Simulation summary

Ti3Pt7Au4 in Cmmm, (010) surface, slab: large by RPBE -> adsorption energy of H by RPBE 0.10 eV, adsorption energy of CO by RPBE -0.36 eV, adsorption energy of H less that of CO by RPBE 0.46 eV
K₃InO₃ in No. 12, (1 1 -1) facet by RPBE (remark: relaxed again to a volume 13% larger than its try's) -> adsorption energy of H by RPBE -0.30 eV
Fe2N in P-1, (-111) surface, slab: large by RPBE -> adsorption energy of H by RPBE -0.57 eV
Sc2ZrN3 in I4/mmm, (110) surface, slab: large by RPBE -> adsorption energy of H by RPBE 0.18 eV